Calculated properties

Within harmonic transition-state theory on RPBE//rev-vdW-DF2, the reaction H2* + I* → HI* + H* on Al-terminated Al3Ti(110) precovered with 6.4 I per nm² (1.4 nm² cell) (remark: the layer has a lower arrangement that the search missed; the surface itself rearranges; may be too fast, as any rise to the separated fragments isn't counted; a reactant or product has no intact minimum) is found to have a base-10 logarithm of the per-site reverse rate constant in s⁻¹ at 300 °C and unit coverages of 1.8.
A defect pair of a substitutional Mg impurity at the In site and a substitutional Sn impurity at the In site (Mg_In–Sn_In) in cubic indium oxide (charge +1, spin 1/2, on the In site with 6 O at a mean 2.18 Å and the In site with 6 O at a mean 2.19 Å, about C1 symmetry, nucleus: Sn with 6 O at 2.06 to 2.10 Å, part of the defect, 5.13 Å from the atom with the most spin) was studied in HSE (remark: the isotropic part lacks core polarization), where its A(¹¹⁹Sn) principal value (smallest in magnitude) equals 3.01 MHz, its intermediate-magnitude principal value of the ¹¹⁹Sn hyperfine tensor equals 3.69 MHz and its largest-magnitude principal value of the ¹¹⁹Sn hyperfine tensor equals 3.93 MHz.
Within r²SCAN, a Zn atom (bonded to 5 O; 3.35 Å from the defect) at an O vacancy with one H 6.0 Å away (charge -1; as H on metal; the missing O was bonded to 1 In and 2 Ga; the metals nearest to the vacant site are In at 2.0 Å, Zn at 2.3 Å, Ga at 2.5 Å, Ga at 3.0 Å and In at 3.1 Å) in a-InGaZnO (In:Ga:Zn = 2:3:1) (remark: not checked against measurements; a learned potential made the glass; it may ionize in a larger cell; metals trap two of the electrons, and in HSE06 such forms are almost never as stable as charge +1; without the cell's charged background, about 0.2 eV higher per unit of positive charge; with the core hole its sign may differ) is found to have an initial-state zinc 1s core-electron binding energy minus its mean value in the film without defects of -0.45 eV and an initial-state chemical shift of the Zn 1s XPS binding energy from the same atom's defect-free value of -0.10 eV.
Within r²SCAN with semicore states, an O atom (bonded to 4 In at 2.08 to 2.37 Å) in a-In-Ga-O (cation ratio In:Ga = 2:1) (non-defective cell, melt-quench realization 4) (remark: such values missed their lab check; a learned potential made the glass) is found to have a ¹⁷O quadrupolar coupling constant C_Q of 2.16 MHz.
Within DD-r²SCAN, a substitutional Bi impurity at the La site (Bi_La) in hexagonal lanthanum oxide in P-3m1, no. 164 (overall spin moment 1 μB when the defect charge is -1, 0 μB when it is -2) (remark: one charge is never the lowest (negative U); the same atoms are lower as another defect; such barriers missed their lab check, and real ones can be far lower) is found to have a height of the crossing point above the initial-state minimum in the configuration coordinate diagram, electron capture at q = -1 of 0.08 eV and a Marcus-theory energy barrier to electron capture, initial charge -1 of 0.08 eV.
Within r²SCAN, Co in place of Ru at the RuAl(110) / TaN(0001) (WC-type, Ta-terminated) coincidence interface (Γ = 1/1.51 atoms/nm², 6:10 interface supercell, twisted by 24.7°, TaN lattice strained 1.6% and -0.5%) (remark: not checked against measurements; an idealized interface, with no sites tried inside the TaN; its electronic state is unsure; the host has moments that may be an artifact; the conductor would break within itself first) is found to have a free-surface segregation energy from a substitutional site in bulk RuAl (negative if bound), solute on the RuAl fracture surface of -0.31 eV.
Within r²SCAN ΔSCF, a Zn atom (with a share of the trapped electrons; neighbours O at 1.97, 2.09 and 2.22 Å; nearest metal Zn at 2.39 Å; 3.76 Å from the defect) at interstitial H (charge -1; as a hydroxyl; nearest metals Ga at 2.4 Å, Zn at 2.5 Å, Zn at 3.1 Å, Ga at 3.1 Å and Zn at 3.2 Å) in a-Ga-Zn-O (cation ratio Ga:Zn = 2:1) (remark: not checked against measurements; a learned potential made the glass; it may ionize in a larger cell; metals trap two of the electrons; without the cell's charged background, about 0.2 eV higher per unit of positive charge) is found to have a Zn 2p core-level binding energy shift relative to the Zn average in the defect-free film of -0.31 eV.
the abstraction reaction ReF6 + CH3 → ReF5 + CH3F in the gas phase was studied in transition-state theory with Eckart tunneling on ωB97M-V//ωB97X-D3(BJ) (remark: not checked against measurements; strong spin-orbit coupling is left out), where its decadic logarithm of the fraction of reactive collisions in the infinite-pressure limit at 100 °C equals -4.1, its decadic logarithm of the fraction of reactive collisions in the infinite-pressure limit at 200 °C equals -3.9, its decadic logarithm of the fraction of reactive collisions in the infinite-pressure limit at 300 °C equals -3.7 and its decadic logarithm of the fraction of reactive collisions in the infinite-pressure limit at 400 °C equals -3.5.
Within RPBE ΔSCF on r²SCAN+rVV10 geometries, an N atom (in C6H18HfN3; bonded to 2 C and Hf; one of 2 alike) of the adsorbed product of the step Hf(NMe2)4 → Hf(NMe2)3* + NMe2* on pristine Pt(111) (θ = 0.94 nm⁻²) (remark: its lab check passed, but had no case like this; the program warned about the relaxation's electronic state; the product may have lower forms) is found to have a binding energy of the N 1s photoemission line (zero at the Fermi level, calibrated using one measured line) of 397.56 eV.
Within RPBE on r²SCAN geometries, a substitutional Be impurity at the Al site (Be_Al) in platinum dialuminide (PtAl2) in Fm-3m, no. 225 (chemical-potential range limited by precipitation of the pure elements or by vacancies forming spontaneously, without other compounds as competing phases) (remark: not checked against measurements) is found to have a solution energy of Be under Pt-rich conditions, relative to bulk Be of -0.16 eV and a solution energy of Be under Al-rich conditions, relative to bulk Be of 1.16 eV.
A Zn atom (with a share of the trapped electrons; neighbours O at 1.99, 2.05 and 2.11 Å; nearest metal Ga at 2.41 Å; 4.47 Å from the defect) at an O vacancy holding one H (charge -1; as H on metal; the missing O was bonded to 1 Ga and 3 Zn; nearest metals Ga at 1.8 Å, Zn at 2.0 Å, Zn at 2.0 Å, Zn at 2.6 Å and In at 3.3 Å) in a-InGaZnO (In:Ga:Zn = 1:3:6) was studied in LAK on r²SCAN geometries (remark: such values missed their lab check; a learned potential made the glass; it may ionize in a larger cell; metals trap two of the electrons, and in HSE06 such forms are almost never as stable as charge +1), where its ⁶⁷Zn quadrupole coupling constant (C_Q) equals 30.6 MHz and its EFG asymmetry parameter η equals 0.41.
Ru growth on Ru(10-11) by thermal ALD, half-cycle A: Ru(dmbd)(CO)3, half-cycle B: O2 (doses: 10 Pa for 2 s then 100 Pa for 10 s, with 5 s purges, dmbd: 2,3-dimethylbutadiene) was studied in a mean-field microkinetic model on rev-vdW-DF2 (worse than guessing on published processes) (remark: this model missed its lab check; the precursor already loosens a ligand as it lands; the model has no sink for the precursor's carbon, so any that stays limits growth; saturation is unsure, as dense layers rebuild the surface; no growth of Ru, with solid RuO2 favoured; that may be false, as this functional puts deposition too far uphill), where its net areal density of Ru atoms added per cycle at 100 °C equals 0.00 atoms/nm² and its net areal density of Ru atoms added per cycle at 200 °C equals 0.00 atoms/nm².